Calculated properties

harmonic transition-state theory on rev-vdW-DF2 run on the reaction AlH2(N(CH3)2)* → AlH2* + N(CH3)2* on Al/Co-terminated CoAl(110) (remark: this method missed its lab check on barriers) finished: log10(k1/s⁻¹), forward step, T = 200 °C = 0.4, log10(k1/s⁻¹), forward step, T = 300 °C = 2.2, log10(k1/s⁻¹), forward step, T = 400 °C = 3.5, log10 kb (s⁻¹ per site, unit coverages) at 300 °C = 9.7, log10 of the reactive uptake coefficient per gas-surface collision at T = 300 °C = 0.0
HISS + transition-state theory with r2SCAN prefactors run on interstitial hydrogen in amorphous InGaZnO4, 168-atom sample no. 8 (remark: a learned potential made the glass; the activation energy is too high, to judge by measurements; corrected for the glass's own relaxation) finished: base-10 logarithm of the defect diffusivity in cm²/s at 100 °C in the +1 charge state = -20.8, base-10 logarithm of the defect diffusivity in cm²/s at 200 °C in the +1 charge state = -16.7, base-10 logarithm of the defect diffusivity in cm²/s at 300 °C in the +1 charge state = -14.1, base-10 logarithm of the defect diffusivity in cm²/s at 400 °C in the +1 charge state = -12.3
r2SCAN+rVV10 run on metal–insulator–metal stack (P42/nmc Hf0.5Zr0.5O2 (100) film, TiN (111) electrodes with Ti termination, short-circuited), 8 cation planes thick, ordered alloy, clamped to the polar phase's lattice, pseudocubic indices, fourfold axis in the plane along the polar phase's long axis, rock-salt TiN strained to fit the film, abrupt single-domain model, at the wider of its two interfaces (remark: not checked against measurements) finished: out-of-plane separation Δz between the film's outermost cations and the electrode's terminating plane = 2.64 Å, buckling of the first electrode layer = 0.20 Å, net Bader charge on the half of the electrode adjacent to the interface = 5.76 e/nm², Bader atomic charge averaged over the film's outermost O atoms = -1.41 e, maximum O–cation rumpling at the film's termination (positive for O outward) = 1.52 Å
HSE06 run on 4H-SiC [P63mc], B on Si's site next to a vacancy of Si, on the hexagonal site of Si and the hexagonal site of Si, net spin 3 μB at charge -2 and 2 μB at charge -3, in a metastable form at charge -3 (remark: the spin is unsure; the pair isn't bound at some charges; from an extrapolated curve; such barriers missed their lab check, and real ones can be far lower) finished: electron capture barrier Eb (classical, CCD, initial charge state q = -2) = 0.00 eV
RPBE//rev-vdW-DF2 run on formation of CH3* and SiBr* from SiBrCH3* on (10-11)-oriented hexagonal MoSi2 with a terminating Si layer (remark: not checked against measurements) finished: ΔE_rxn (species adsorbed separately) = -0.25 eV
PBE0-D3(BJ)//ωB97X-D3(BJ) run on gas-phase dissociative electron attachment e⁻ + Nb(NMe2)2 → Nb(NMe2) + NMe2⁻ (remark: not checked against measurements) finished: thermochemical reaction threshold ΔE(0 K) = 3.04 eV
r2SCAN run on a-InGaO (In:Ga = 3:1), In atom (with a share of the trapped electrons; neighbours O at 2.11, 2.20, 2.24 and 2.31 Å; nearest metal In at 2.71 Å; 4.65 Å from the defect) at an O vacancy holding one H (charge -1; as H on metal; the missing O was bonded to 2 In and 2 Ga; nearest metals Ga at 2.0 Å, In at 2.2 Å, In at 2.4 Å, Ga at 2.5 Å and Ga at 3.3 Å) (remark: such values missed their lab check, which had only other elements; a learned potential made the glass; it may ionize in a larger cell; metals trap two of the electrons, and in HSE06 such forms are almost never as stable as charge +1; includes a lasting rearrangement of the glass) finished: ¹¹⁵In C_Q = -311 MHz, EFG asymmetry parameter η = 0.25
optB88-vdW//rev-vdW-DF2 run on Al(CH3CH(CH2)CH3)Cl2 adsorbed at the Al/Sc-terminated (111) face of Al3Sc (remark: the same calculation in rev-vdW-DF2 missed its lab check on binding energies) finished: harmonic ΔG_ads at 200 °C, 10 Pa = -0.60 eV, harmonic ΔG_ads at 300 °C, 10 Pa = -0.32 eV, harmonic ΔG_ads at 400 °C, 10 Pa = -0.05 eV
r2SCAN ΔSCF on r2SCAN+rVV10 geometries run on bare, unpassivated NiSi(010) (space group No. 62, Pnma setting, b shortest), Cl atom (bonded to Si of the surface) of reacted BCl3 (split into BCl2 (on Ni and Si) and Cl (on Si)), coverage 0.89 per nm² (remark: its lab check passed, but had no case like this; the thin slab distorts; the surface is metastable, as it has a lower form; other products may be lower) finished: Cl 2p3/2 core-level binding energy relative to EF (calibrated against one experimental peak) = 198.45 eV
r2SCAN on r2SCAN+rVV10 geometries run on amorphous Al2SiO5, one Ar atom, at one cell's bottleneck, in a ring of 4 Al, 2 Si and 6 O atoms, centred 1.58 Å from the nearest atom of the undisturbed glass, closest contact Ar to O 2.51 Å (remark: not checked against measurements; a learned potential made the glass; bonds of the glass change) finished: bottleneck energy of the easiest permeation path through the glass, relative to the permeant in vacuum = 4.01 eV, ETS − E_min for diffusion (TS: highest point of the easiest path through the glass, min: lowest-energy site) = 3.61 eV
optB88-vdW on rev-vdW-DF2 geometries run on clean cobalt (0001) surface, ordered monolayer of the carboxylic acid C12H24O2 (R-COOH → RCOO* + ½ H2, R = undecyl), 4.76 molecules per nm², 1 per cell (remark: not checked against measurements; uncertain by about 0.2 μB) finished: adsorption-induced change in the spin magnetic moment of the ferromagnetic slab = -0.1 μB per molecule
r2SCAN+rVV10 run on NEt3 adsorbed on bare RuO2(110), coverage 0.85 per nm², intact (remark: this method missed its lab check; the slab's magnetism is unchecked; the slab's magnetism is probably much exaggerated) finished: ΔE_ads (negative means binding) = -1.85 eV
harmonic transition-state theory on RPBE//rev-vdW-DF2 run on CHCHCH* → C2H2* + CH* reaction on silicon-terminated MnP-type RhSi(011) (axes b < a < c) finished: log10(k1/s⁻¹), forward step, T = 200 °C = -10.9, log10(k1/s⁻¹), forward step, T = 300 °C = -6.7, log10(k1/s⁻¹), forward step, T = 400 °C = -3.8, log10 kb (s⁻¹ per site, unit coverages) at 300 °C = 3.6
ωB97X-D3(BJ) run on the product complex of the gas-phase protolysis Hf(N(CH3)2)4 + HCl → Hf(N(CH3)2)3Cl + HN(CH3)2, singlet finished: distance between the H and N atoms that become bonded in the reaction = 1.02 Å, H-N Mayer bond order (bond formed by the reaction) = 0.94
r2SCAN+rVV10 run on benzene adsorbed on bare Mo(110), coverage 0.89 per nm², intact finished: substrate deformation energy E_def,sub = 0.24 eV, adsorbate preparation energy = 1.45 eV, interaction energy (E_int) of the distorted fragments, adsorbate and surface = -4.49 eV, adsorption energy contribution from nonlocal vdW correlation = -0.65 eV
r2SCAN run on Si3Ge (P-4m2) at a substitutional Te doping level of 1.5×10²¹/cm³ (12.5% of Ge positions), ordered alloy, periodic array of neutral dopants, at the undoped r2SCAN lattice, no spin-orbit coupling (remark: not checked against measurements) finished: calculated host bandgap before doping = 0.553 eV
ωB97M-V//ωB97X-D3(BJ) run on H-atom loss on electron ionization of gaseous GeH2Br2 (products: GeHBr2⁺ + H + 2 e⁻) (remark: not checked against measurements) finished: thermochemical reaction threshold ΔE(0 K) = 11.24 eV
r2SCAN run on amorphous SiO2 between TiN(001) electrodes with 1.7 more O per nm², O atom (bonded to 2 Si at 1.64 to 1.68 Å and 1 Ti at 2.49 Å; 2.4 Å into the amorphous SiO2 from the electrode's outer plane) in a stack (remark: one small model of the interface) finished: ground-state atoms-in-molecules (AIM) charge on O = -1.68 e, occupancy gain of the atom carrying the core hole (states within about ±1 eV of EF) = 0.00
RPBE on rescaled r2SCAN geometries run on cubic Nb [No. 229], C trapped at a vacancy, C next to 6 Nb (remark: not checked against measurements) finished: vacancy trapping energy of interstitial carbon neglecting zero-point energy (positive when trapping is favorable) = 0.36 eV, energy released when the vacancy captures an interstitial C atom (positive if exothermic, with r²SCAN zero-point correction) = 0.37 eV
r2SCAN+rVV10//rev-vdW-DF2 run on surface reaction CH3C(CH2)C(CH3)CH2O(ads) + O(ads) → CH3C(CH2)C(CH3)CHO(ads) + OH(ads) on Ru(10-15) (remark: not checked against measurements) finished: ΔE_rxn (species adsorbed separately) = -0.44 eV
LDA run on perovskite SrTiO3 with 1 Mg for Sr in 4 formula units, stress-free, space group Pm, pseudocubic axes a ≤ b ≤ c (remark: not checked against measurements; the cell is polar, so this may be a frozen ferroelectric's response; omits the quantum motion that keeps real SrTiO3 non-polar; includes local shifts around the defects) finished: ionic polarization P_ion (nominal charges) = 40.2 μC/cm2
HSE06 run on wurtzite Al0.67Sc0.33N with 8.33% B on the cation sublattice, stress-free, one quasi-random Al28Sc16B4N48 cell (remark: not checked against measurements) finished: a-axis lattice constant = 3.246 Å, unit-cell parameter c = 4.923 Å
DD-r2SCAN run on C [Fd-3m], In on C's site, in its lowest form at each charge finished: (0/1−) acceptor level above the valence band = 1.80 eV, ∂(ε(0/-1) − E_VBM)/∂P = 2 meV/GPa, linear pressure coefficient of E_CBM − ε(0/-1) = 3 meV/GPa
harmonic transition-state theory on r2SCAN+rVV10//rev-vdW-DF2 run on reaction Mo(CH3C(CH2)(CH3)N)* → Mo* + CH3C(CH2)(CH3)N* on Mo/N-terminated β-Mo2N(001) (remark: the same calculation in rev-vdW-DF2 missed its lab check on barriers; the barrier may be too low, as DFT didn't follow the whole path) finished: log10(k1/s⁻¹), forward step, T = 200 °C = 1.6, log10(k1/s⁻¹), forward step, T = 300 °C = 3.7, log10(k1/s⁻¹), forward step, T = 400 °C = 5.1, log10 kb (s⁻¹ per site, unit coverages) at 300 °C = 7.0